Task: estimate the r2SCAN meta-GGA result for AgZn (space group Cmmm, No. 65).
Answer: (ρλ)_max (worst transport axis) 8.99 ×10⁻¹⁶ Ω m²

Task: estimate the r2SCAN meta-GGA result for Sc3MgAl (space group Cmcm).
Answer: (ρλ)_max (worst transport axis) 26.5 ×10⁻¹⁶ Ω m² and transport spin polarisation -10 %

Task: estimate the r2SCAN+rVV10 result for La4CBiSb (space group Cmcm, No. 63).
Answer: (ρλ)_max (worst transport axis) 66.4 ×10⁻¹⁶ Ω m² and transport spin polarisation 20 %

Task: estimate the r2SCAN meta-GGA result for CrMnAl2 (space group P4mm, No. 99).
Answer: (ρλ)_max (worst transport axis) 51.8 ×10⁻¹⁶ Ω m² and transport spin polarisation 26 %